DFT results

| formula | space group | system | method | remark | surface energy per unit area [J/m2] | experiment |
|---|---|---|---|---|---|---|
| CoRh | P-6m2 | (11-20)-oriented surface, thickness t = 5.3 Å | DFT (PBE) | - | 2.28 | - |
| AlIn2AsSb2 | P3m1 | (11-20)-oriented surface, thickness t = 6.7 Å | DFT (PBE) | - | 0.44 | - |
| BaAlSi | P-6m2 | (11-20) surface, 6.4 Å film | r2SCAN meta-GGA | - | 0.85 | - |
| Mo3WSi8 | Immm | (010) surface, 3.9 Å film | DFT (PBE) | doubtful: it includes the strain energy of another functional's geometry | 2.38 | - |
| TiSiC2 | P6_3mc | (10-10)-oriented surface, thickness t = 14.0 Å | DFT (PBEsol) | - | 2.06 | - |
| ScZrGa2 | Pmmm | (110) surface, 7.2 Å film | PET-OMat-S (machine-learned potential) | - | 1.18 | - |
| Nb2AlC MAX phase | P63/mmc | (10-10) surface, 5.4 Å film | r2SCAN meta-GGA | doubtful: it includes the strain energy of another functional's geometry | 2.72 | - |
| NbHf5C6 | C2/m | (010)-oriented surface, thickness t = 4.9 Å | DFT (PBE) | - | 3.60 | - |
| hexagonal close-packed Ag | - | (10-10)-oriented surface, thickness t = 9.9 Å | WC | doubtful: it includes the strain energy of another functional's geometry | 1.01 | Ag (Fm-3m): mean surface energy 1.14 J/m² (crystal-vapour) |
| Ca2N | R-3m | (11-20) surface, 8.9 Å film | r2SCAN meta-GGA | doubtful: it includes the strain energy of another functional's geometry | 0.97 | - |
| Zn3Hg2S4Se | Imm2 | (010)-oriented surface, thickness t = 5.9 Å | DFT (PBEsol) | - | 0.41 | - |
| B1 NaCl | - | (110)-oriented surface, thickness t = 4.0 Å | DFT (PBE) | doubtful: it includes the strain energy of another functional's geometry | 0.27 | NaCl (Fm-3m): surface energy 0.3 J/m² (experimental) |
| wurtzite AlAs | P6_3mc | (10-10)-oriented surface, thickness t = 10.4 Å | PET-OMat-S+D3(BJ) (machine-learned potential) | - | 0.87 | - |
| AlB2P2As | P3m1 | (11-20)-oriented surface, thickness t = 5.0 Å | r2SCAN meta-GGA | doubtful: it includes the strain energy of another functional's geometry | 0.89 | - |
| BiInAuCo | Pmn2_1 | (010)-oriented surface, thickness t = 14.2 Å | DFT (PBEsol) | - | 1.02 | - |
| PdTeSe | P3m1 | (11-20) surface, 3.9 Å film | r2SCAN meta-GGA | - | 0.39 | - |
| monoclinic HfO2 | P2_1/c | (010)-oriented surface, thickness t = 5.2 Å | DFT (PBEsol) | - | 2.67 | - |
| GeSiO4 | Cmmm | (010)-oriented surface, thickness t = 9.3 Å | DFT (PBEsol) | doubtful: it includes the strain energy of another functional's geometry | 1.27 | - |
| Co2GeSi | P21 | (100) surface, 13.4 Å film | DFT-LDA | doubtful: it includes the strain energy of another functional's geometry | 1.91 | - |
| wurtzite GaN | P63mc | (10-10) surface, 8.4 Å film | Tersoff (force field) | - | 1.83 | - |
| Ga3P2Sb | Imm2 | (010)-oriented surface, thickness t = 18.2 Å | r2SCAN+rVV10 | doubtful: it includes the strain energy of another functional's geometry | 1.01 | - |
| PdCo | Pmmn | (100)-oriented surface, thickness t = 5.3 Å | optB88-vdW | doubtful: it includes the strain energy of another functional's geometry | 2.09 | - |
| Zr3C2N | P6322 | (10-10) surface, 9.7 Å film | DFT-LDA | doubtful: it includes the strain energy of another functional's geometry | 3.12 | - |
| PdIrSi2 | Pmn2_1 | (100)-oriented surface, thickness t = 5.2 Å | DFT-LDA | doubtful: it includes the strain energy of another functional's geometry | 2.27 | - |
| CdCaS2O8 | Amm2 | (010)-oriented surface, thickness t = 10.4 Å | revPBE+D3(BJ) | doubtful: it includes the strain energy of another functional's geometry | 0.45 | - |
| GeSnO4 | Cmmm | (010)-oriented surface, thickness t = 10.0 Å | DFT (PBE) | - | 1.00 | - |
| AlLaO3 | I4/mcm | (100)-oriented surface, thickness t = 8.1 Å | SevenNet-0 (machine-learned potential) | - | 1.18 | - |
| AlGaIn2N4 | P3m1 | (11-20)-oriented surface, thickness t = 6.7 Å | DFT (PBE) | - | 1.23 | - |
| CdPtY | I4mm | (110)-oriented surface, thickness t = 10.3 Å | PET-OMat-S (machine-learned potential) | - | 0.80 | - |
| wurtzite CdS | - | (11-20)-oriented surface, thickness t = 8.3 Å | DFT (PBEsol) | - | 0.39 | - |
| Sn4Pb2Se3Te3 | P2/m | (110)-oriented surface, thickness t = 7.6 Å | r2SCAN meta-GGA | doubtful: it includes the strain energy of another functional's geometry | 0.27 | - |
| PdTiGe | P-62m | (10-10)-oriented surface, thickness t = 13.2 Å | optB88-vdW | doubtful: it includes the strain energy of another functional's geometry | 1.63 | - |